Calculated properties

Compound; Symmetry; System; Functional; Remark; Result
LuCoGa5; P4/mmm; r2SCAN structure; DFT-PBEsol; -; "Sharvin conductance per unit area through the (001) plane 0.363 ×10¹⁵ S/m²; Sharvin conductance per unit area through the (100) plane 0.498 ×10¹⁵ S/m²; Sharvin conductance per unit area through the (110) plane 0.541 ×10¹⁵ S/m²; Sharvin conductance per unit area through the (101) plane 0.486 ×10¹⁵ S/m²; Sharvin conductance per unit area through the (111) plane 0.517 ×10¹⁵ S/m²"
Si(111), with one CH3 on each top Si atom; -; recoil ejection of Si from the surface, kick along the outward normal to the Si atom, which has 4 Si-Si bonds to the surface and lies 3.09 Å below the highest atom, 1.15 nm² cell at 0 K, one trajectory after a recoil of 16.5 eV; r2SCAN molecular dynamics; -; "backward pull on the Si atom 49.76 fs into the trajectory 2.36 eV/Å; backward pull on the Si atom 64.76 fs into the trajectory 1.99 eV/Å; backward pull on the Si atom 87.26 fs into the trajectory 1.68 eV/Å; backward pull on the Si atom 211.76 fs into the trajectory -0.25 eV/Å; backward pull on the Si atom 247.76 fs into the trajectory 0.21 eV/Å"
O-deficient site (V_O) with 2 H added, close to the a-HfO2/a-InGaZn4O7 interface; -; 5.4 Å into the amorphous HfO2 from interface 1; DFT-r2SCAN; "one site in one model; the defect moves or rebonds away from this site; a lower structure may be missing; the passivant doesn't stay bonded at the defect; not checked against measurements"; E_reaction (passivation, H2 reservoir) at EF = E_midgap of amorphous InGaZn4O7, negative for exothermic -2.64 eV
Cu at the Σ5 (210)[001] symmetric tilt grain boundary in fcc Al; -; 1.12 solute atoms per nm²; DFT-r2SCAN; this method missed its lab check; ΔE_seg of the lowest-energy segregation site vs. the most stable bulk Al site (negative = favourable) -0.57 eV
β-Si3N4(0001) slab terminated by 6.0 NH2 and 6.0 NH per square nanometer of surface; -; "Hf atom (in C6H19HfN4; bonded to 3 N, and to 2 N of the surface) of the adsorbed product of the step N-Hf(NEtMe)3* + N2H4 → N-Hf(NEtMe)2(NHNH2)* + HNEtMe (earlier: Hf(NEtMe)4 binds at N-H and loses NEtMe as HNEtMe), coverage 0.67 per nm²"; r2SCAN ΔSCF on r2SCAN+rVV10 geometries; "its lab check passed, but had no case like this; its calibration, in a metal, may not carry over; the product may have lower forms; less sure for a transition metal in a compound"; Hf 4f7/2 XPS binding energy referred to the vacuum level of the surface before adsorption and calibrated to a single measured peak 19.17 eV
aqueous reaction Si(NH2)2(OH)-NHSiH3 + HF2⁻ (Si–N scission, SiN_x cluster model); -; 3 further explicit waters, etchant at 1 mol/L, associative path; PBE0-D3(BJ)/SMD//B3LYP-D4; "this method missed its lab check; the change with temperature is unreliable; probably overstates the barrier, as another protonated group would leave first; ωB97M-V's Si-N barriers are far below those from measured etch rates"; log10 k (Eyring, per bond, k in s⁻¹, 80 °C, 1 M etchant) 1.7
the aqueous equilibrium [SbF3(OH)3]⁻ + HF ⇌ [SbF4(OH)2]⁻ + H2O; -; -; PBE0-D3(BJ)/SMD//B3LYP-D4 with 12 explicit outer waters; not checked against measurements, and ωB97M-V/SMD's mean absolute error on binding constants is 1.8 log units; log Keq at 25 °C 1.1
organosilicate glass (SiCOH) with one methyl group to three Si (modelled as Si30C10O55H30); -; reaction Si-O + H2O → Si-OH + H-O of one molecule with one Si-O bond, at one 1.63 Å bond picked for a low product, with the attacked Si bonded to 3 O and 1 C, and the leaving O to 2 Si at an angle of 151° to the bond, in the product; r2SCAN+rVV10; the glass is a bond-switching model; "partial charge of the attacked silicon from Bader analysis 3.14 e; Bader charge on the leaving O atom -1.49 e; AIM charge on the oxygen atom from the reactant molecule -1.47 e; AIM charge on the hydrogen atom being transferred 0.67 e"
ZnInGaO4; R3m; Nb on In's site, ordered model, charge +2, no free-carrier scattering, 1e20 defects/cm³; r2SCAN + T-matrix and Boltzmann transport; "this method missed its lab check on dopants that give free carriers; the defect's scattering is probably a little low; the change in the bonds probably reaches beyond the atoms calculated; the real, disordered material conducts heat much less well"; "phonon thermal conductivity normal to the c-axis at 300 K 22.0 W/(m K); lattice contribution to the thermal conductivity in the c direction at 300 K 17.1 W/(m K)"
In-Ga-Zn oxide (amorphous, 2:2:1 metal atomic ratio); -; "Zn atom (bonded to 4 O; 2.50 Å from the defect) at interstitial H (charge +1; as a hydroxyl; nearest metals Ga at 2.3 Å, Zn at 2.5 Å, Zn at 2.9 Å, In at 3.0 Å and In at 3.1 Å)"; DFT-r2SCAN; "not checked against measurements; a learned potential made the glass; without the cell's charged background, about 0.2 eV higher per unit of positive charge; with the core hole its sign may differ"; "initial-state Zn 1s core-level shift (CLS) from the mean Zn binding energy in the defect-free film 0.14 eV; defect-induced initial-state shift in the Zn 1s binding energy of the same atom 0.16 eV"
two-atom system of uncharged Nb and W in free space; -; lowest electronic state found, classical scattering by the repulsive part of the potential, W striking Nb at rest, by laboratory energy; scalar-relativistic r2SCAN; not checked against measurements; "nuclear stopping cross section per target atom at a projectile energy of 298 eV 618 eV Å²; nuclear stopping cross section per target atom at a projectile energy of 894 eV 1270 eV Å²; nuclear stopping cross section per target atom at a projectile energy of 2979 eV 2510 eV Å²; nuclear stopping cross section per target atom at a projectile energy of 8936 eV 4220 eV Å²"
α-cristobalite SiO2(101) surface with 4.9 single silanol groups per nm²; -; "band of the bend of OH bonded to Si (the 3rd highest in wavenumber of 3 such; 3 modes per cell) at the reacting site before the step Hf-O-H* + HfCl4 → Hf-O-HfCl3* + HCl (earlier: HfCl4 binds at O-H and loses Cl as HCl, then H2O replaces the grafted group's Cl with OH, releasing HCl (three times)), 1.6 nm² cell"; DFT-PBEsol; "such values missed their lab check in r2SCAN+rVV10; less sure, as it couples to atoms that were held"; intensity-weighted average harmonic wavenumber 892 cm-1
0.25 ML O(fcc)/Ir(111)-(2×2); -; "surface O atom (bonded to 2 Ir, and to Ta of the adsorbate; 0.5 Å above the adsorbate-free surface's top heavy atom) beside reacted Ta(NMe2)5 (split into C10H28N5Ta (on Ir and O) and 2 × H (on Ir)), coverage 0.98 per nm²"; r2SCAN on r2SCAN+rVV10 geometries; other products may be lower; "initial-state Bader charge of O (no core hole) -1.04 e; Bader charge on core-ionised O, counting the hole's positive charge -0.73 e"
dissociative electron ionisation of an isolated Co(O)H molecule giving neutral CoH, O⁺ and 2 outgoing electrons; -; -; ωB97M-V//ωB97X-D3(BJ); not checked against measurements; 0 K thermochemical threshold energy 17.44 eV
gas-phase dissociative ionization e⁻ + NbO(OMe)3 → Nb(OMe)3 + O⁺ + 2 e⁻; -; -; r2SCAN-D4//ωB97X-D3(BJ); not checked against measurements; 0 K thermochemical threshold energy 21.71 eV
monoclinic HfO2; P21/c; H(i)-N(i), in its lowest form at each charge; DFT-r2SCAN; not checked against measurements; "V_rel (q = +2, EF = VBM) 4.9 Å³; relaxation volume at charge +2, Fermi level at the bottom of the conduction band 6.6 Å³; strain derivative of the defect formation energy, dE_f/dε, for biaxial tension in the (001) plane, q = +2, EF at the VBM -120 meV/%; strain derivative of the defect formation energy under uniaxial tension along [100], charge state +2, Fermi level at the VBM -1 meV/%"